DFT results

At the r2SCAN+rVV10 level, the band of the umbrella of CH3 bonded to C (3 modes per cell) at the reacting site before the step O-SiH2(NHtBu)* + H2O → O-SiH2(OH)* + tBuNH2 (earlier: SiH2(NHtBu)2 binds at O-H and loses NHtBu as tBuNH2) on amorphous InGaZnO₄ surface with 6.9 OH groups per nm² (lateral cell size 1.2 nm²) (remark: such values missed their lab check in r2SCAN+rVV10; one small patch, and a learned potential made the glass) shows a harmonic wavenumber (intensity-weighted mean) of 1390 cm-1 and a harmonic wavenumber with D in place of H of 1078 cm-1.
At the rev-vdW-DF2 level, Zr in place of one Si atom 3.0 Å below the Co/Si-terminated CoSi(100) surface (remark: this method missed its lab check on pure metals) shows a segregation energy (from the like site 4.4 Å deep, negative if this site is favored) of -0.17 eV.
According to r2SCAN+rVV10, the reaction Ta-N + HBr → Ta-Br + H-N of one molecule with one Ta-N bond in a-Ta₃N₅ (at one 2.12 Å bond picked as typical, with the attacked Ta bonded to 6 N, and the leaving N to 4 Ta at angles of 88°, 99° and 171° to the bond, with the molecule beside it, before it reacts) (remark: a learned potential made the glass; other bonds change too) has a distance from the attacked Ta to the leaving N of 2.17 Å, a distance from the attacked Ta to the molecule's Br of 2.57 Å, a distance from the molecule's Br to the transferred H of 1.46 Å and a distance from the leaving N to the transferred H of 2.54 Å.
At the r2SCAN+rVV10 with HSE06 band edges level, Hf on Zn's site in MgZnSe2 in P-4m2 (an ordered alloy, in the growth that favours it most, with chemical potentials relative to the elements of -1.33 eV for Hf and -0.01 eV for Zn) (remark: not checked against measurements) shows a formation energy with Fermi level at valence band top (charge +2) of -1.74 eV, a formation energy with Fermi level at valence band top (charge +1) of 0.23 eV, a formation energy with Fermi level at valence band top (charge 0) of 2.85 eV, a formation energy with Fermi level at valence band top (charge -1) of 5.96 eV and a formation energy with Fermi level in mid gap of 1.21 eV.